rev-vdW-DF2 gives Mn4Ru2SiGe (P-4m2) (remark: doubtful: it includes the strain energy of another functional's geometry) an E_mix (ref. Mn2RuSi and Mn2RuGe, both F-43m) of 2.402 meV/atom.